Compound & Space group & Functional & Calculated absorption onset relative to the band gap [eV] & Photon energy hν at the 10 per micron onset of direct absorption [eV] & Direct contribution to the absorption coefficient at 589 nm [per μm] & Ideal solar cell efficiency for a 0.5 μm thick absorber with direct absorption only [%] \\
\hline
Sr$_{3}$CeTh$_{2}$P$_{6}$ & C2/m & r2SCAN+rVV10 shifted to the HSE06 gap & 0.41 & 1.51 & 32 & 21.1 \\